Simulation summary

| Formula | Symmetry | Functional | E_f [eV per atom] |
|---|---|---|---|
| Er4Ni13C4 | Cmmm | DFT (PBE) | -0.36 |